HSE06 predicts that Ca3ScRhO6 (R-3c) has a clamped-ion dielectric permittivity ε(∞) of 4.20, a refractive index of 2.05, a birefringence Δn of 0.212, a below-gap reflectance of 0.118 and an electronic polarizability αe of 16.4 Å³ per formula unit. r²SCAN predicts that H7Na3Os (No. 136) has a clamped-ion dielectric permittivity ε(∞) of 3.15, a vibrational part of the static dielectric constant of 5.47, a refractive index of 1.78, a birefringence Δn of 0.009, a below-gap reflectance of 0.078 and an electronic polarizability αe of 11.8 Å³ per formula unit. r²SCAN predicts that Ca3Al2P4 (Pnnm) has a clamped-ion dielectric permittivity ε(∞) of 7.59, a vibrational part of the static dielectric constant of 6.54, a refractive index of 2.75, a birefringence Δn of 0.094, a below-gap reflectance of 0.218 and an electronic polarizability αe of 32.9 Å³ per formula unit. r²SCAN+U and HSE06 gives FeMg10O11 (No. 2) a clamped-ion dielectric permittivity ε(∞) of 3.12, a vibrational part of the static dielectric constant of 7.10, a refractive index of 1.77, a birefringence Δn of 0.003, a below-gap reflectance of 0.077 and an electronic polarizability αe of 20.4 Å³ per formula unit. r²SCAN and r²SCAN+rVV10 gives AgNa2Sb (No. 63) a clamped-ion dielectric permittivity ε(∞) of 10.4, a vibrational part of the static dielectric constant of 5.46, a refractive index of 3.22, a birefringence Δn of 0.893, a below-gap reflectance of 0.277 and an electronic polarizability αe of 18.6 Å³ per formula unit. r²SCAN predicts that CsH4O5Sb (No. 2) has a clamped-ion dielectric permittivity ε(∞) of 2.65, a vibrational part of the static dielectric constant of 3.65, a refractive index of 1.63, a birefringence Δn of 0.034, a below-gap reflectance of 0.057 and an electronic polarizability αe of 11.7 Å³ per formula unit. r²SCAN predicts that BeHgSe2 (No. 33) has a clamped-ion dielectric permittivity ε(∞) of 7.69, a vibrational part of the static dielectric constant of 6.26, a refractive index of 2.77, a birefringence Δn of 0.148, a below-gap reflectance of 0.221 and an electronic polarizability αe of 14.8 Å³ per formula unit. HSE06 predicts that two-layer pseudowollastonite (CaO3Si) has a clamped-ion dielectric permittivity ε(∞) of 2.63, a refractive index of 1.62, a birefringence Δn of 0.039, a below-gap reflectance of 0.056 and an electronic polarizability αe of 5.54 Å³ per formula unit. Measurements on it find a refractive index of 1.611 (pseudowollastonite, at 589 nm). Measurements on CaO3Si (wollastonite, P-1) find a size of the birefringence of 0.014 (single crystal, at 589 nm). r²SCAN gives Ba4In6O13 (No. 45) a clamped-ion dielectric permittivity ε(∞) of 4.34, a vibrational part of the static dielectric constant of 13.0, a refractive index of 2.08, a birefringence Δn of 0.052, a below-gap reflectance of 0.123 and an electronic polarizability αe of 45.7 Å³ per formula unit. r²SCAN gives F15Hf3In (No. 167) a clamped-ion dielectric permittivity ε(∞) of 2.55, a vibrational part of the static dielectric constant of 6.16, a refractive index of 1.60, a birefringence Δn of 0.001, a below-gap reflectance of 0.053 and an electronic polarizability αe of 18.9 Å³ per formula unit. HSE06 predicts that CaCu2La2O7 (No. 139) has a clamped-ion dielectric permittivity ε(∞) of 8.04, a refractive index of 2.83, a birefringence Δn of 0.110, a below-gap reflectance of 0.229 and an electronic polarizability αe of 24.6 Å³ per formula unit. r²SCAN+U and HSE06 predicts that AgNiIrF6 (P-31c) has a clamped-ion dielectric permittivity ε(∞) of 2.57, a vibrational part of the static dielectric constant of 2.26, a refractive index of 1.60, a birefringence Δn of 0.079, a below-gap reflectance of 0.053 and an electronic polarizability αe of 10.4 Å³ per formula unit.